When pyrochlore Cd2Re2O7 is calculated with r2SCAN, the K/G is 1.99, the longitudinal wave velocity is 5.82 km/s, the shear-wave speed cs is 3.19 km/s, the vm is 3.56 km/s, the Debye characteristic temperature is 461 K and the κ_min is 1.3 W/(m·K). In the lab, it shows a Debye temperature of 485 K (alpha-pyrochlore, calorimetric, from low-temperature heat capacity).
We ran r2SCAN on LaRhAl2 [Cmcm] and found that its lanthanum 5d density of states at the Fermi energy per eV per lanthanum atom is 0.72, its lanthanum 4f density of states at the Fermi energy per eV per lanthanum atom is 0.066, its rhodium 4d density of states at the Fermi energy per eV per rhodium atom is 0.29 and its aluminum 3p density of states at the Fermi energy per eV per aluminum atom is 0.36.
When RbCoVSe3 [P21/m] is calculated with r2SCAN, the b-axis hole effective mass is 1.2 m_0 and the hole effective mass along a is 2.9 m_0.
When CuInZrTe2S [Cmcm] is calculated with r2SCAN, the centre of gravity of the occupied Zr 4d states with respect to the top of the valence band is -3.15 eV, the per-atom electron population of the occupied Te(5s) states is 1.8, the centre of gravity of the occupied Te 5s states with respect to the top of the valence band is -11.39 eV, the per-atom electron population of the occupied Te(5p) states is 4.4, the centre of gravity of the occupied Te 5p states with respect to the top of the valence band is -2.87 eV and the per-atom electron population of the occupied S(3p) states is 4.8.
We ran r2SCAN on La3Ni2Sn4 [C2/m] and found that its elastic stiffness C11 is 100 GPa, its elastic stiffness C12 is 70.6 GPa, its elastic stiffness C13 is 32.2 GPa, its elastic stiffness C22 is 126 GPa, its elastic stiffness C23 is 43.3 GPa and its elastic stiffness C33 is 131 GPa.
When KPdBrF2 [Cmcm] is calculated with r2SCAN, the electric field gradient Vzz at K is -1.80 ×10²¹ V/m², the electric field gradient asymmetry η at the potassium nucleus is 0.02, the abs(CQ) for K is 2.62 MHz, the highest pure quadrupole resonance frequency of potassium is 1.31 MHz, the electric field gradient Vzz at Br is -38.9 ×10²¹ V/m² and the electric field gradient asymmetry η at the bromine nucleus is 0.10.
We ran r2SCAN on Cu2NiGaS4 [I-42m] and found that its distance between the nearest nickel and sulfur atoms is 2.23 Å, its distance between the nearest copper and sulfur atoms is 2.27 Å and its distance between the nearest gallium and sulfur atoms is 2.29 Å.
When MgAl4 [Immm] is calculated with r2SCAN, the reflectance at a wavelength of 450 nm is 89 %, the reflectance at a wavelength of 550 nm is 88 %, the reflectance at a wavelength of 633 nm is 88 % and the reflectance at a wavelength of 650 nm is 87 %.
When Mn2Pd3In [Cmmm] is calculated with r2SCAN, the abs(CQ) for In is 17.4 MHz and the highest pure quadrupole resonance frequency of indium is 2.86 MHz.
When NiCo(PO4)2 [P21/m] is calculated with HSE06, the computed min. direct gap is 1.63 eV.
We ran r2SCAN on RbAu2Pb2 [C2/m] and found that its interband contribution to ε2 at 0.5 eV is 24, its interband contribution to ε2 at 0.75 eV is 25, its interband contribution to ε2 at 1 eV is 20, its interband contribution to ε2 at 1.25 eV is 14, its interband contribution to ε2 at 1.5 eV is 13 and its interband contribution to ε2 at 2 eV is 16.
When Sr2MoO4 [Pbca] is calculated with r2SCAN+U, the K/G is 2.43, the longitudinal wave velocity is 6.09 km/s, the shear-wave speed cs is 3.14 km/s, the vm is 3.51 km/s, the Debye characteristic temperature is 429 K and the κ_min is 1.2 W/(m·K).
When Zr5Bi2 [C2/c] is calculated with r2SCAN, the electric field gradient Vzz at Bi is -14.9 ×10²¹ V/m², the electric field gradient asymmetry η at the bismuth nucleus is 0.55, the abs(CQ) for Bi is 152 MHz and the highest pure quadrupole resonance frequency of bismuth is 24.6 MHz.
We ran r2SCAN on Zr4CoAu [P4/mcc] and found that its electric field gradient Vzz at Zr is 7.83 ×10²¹ V/m², its electric field gradient asymmetry η at the zirconium nucleus is 0.44, its abs(CQ) for Zr is 33.3 MHz, its highest pure quadrupole resonance frequency of zirconium is 9.65 MHz, its electric field gradient Vzz at Co is -0.53 ×10²¹ V/m² and its electric field gradient asymmetry η at the cobalt nucleus is 0.00.
We ran r2SCAN on MgZr3C [Cmcm] and found that its ΔHf is -0.4 eV atom⁻¹.
When Mg2Ag7Sn2 [C2/m] is calculated with r2SCAN, the lightness (L*) is 85, the CIE 1976 a* coordinate is 2, the b* is -1 and the C*ab is 2.